DFT results

compound & space group & system & theory & remark & E$_f$ − E$_f$,min for Pd sites, Al-rich limit bounded by zero native defect formation energy [eV] & E$_f$ − E$_f$,min for Pd sites, Sc-rich limit bounded by zero native defect formation energy [eV] & E$_f$ − E$_f$,min for Pd sites at mid-range chemical potentials [eV] \\
\hline
Al3Sc & Pm-3m & Pd on Al's site & RPBE & not checked against measurements & 0.01 & 0.00 & 0.00 \\